DFT-r2SCAN gives LaCu<sub>4</sub>Sn<sub>2</sub> (I4/mcm, #140) (in the unit cell of SrCu<sub>4</sub>Sn<sub>2</sub>) a density of states within about 0.4 eV of the Fermi level of 0.281 states/eV per atom.
PET-OMat-S+D3(BJ) (machine-learned potential) gives C3H12AlN (R3m) (+1.2% biaxial strain in the (11-20) plane) an energy relative to the unstrained cell of 0.089 meV/atom and a mean in-plane stress, positive in tension of 0.192 GPa.
PET-OMat-S (machine-learned potential) predicts that UFe₄Si₄ (uranium iron silicide) (I4/m) (+3.6% biaxial strain in the (001) plane) (remark: not the ground state) has an energy relative to the unstrained cell of 31.68 meV/atom and a mean in-plane stress, positive in tension of 8.118 GPa.
DFT-PBEsol gives Zr2Nb2Ta4SiGe3 (I4mm) (+1.6% uniaxial strain along [001]) a density of states within about 0.4 eV of the Fermi level of 0.450 states/eV per atom, an energy relative to the unstrained cell of 4.387 meV/atom and a uniaxial stress, positive in tension of 5.069 GPa.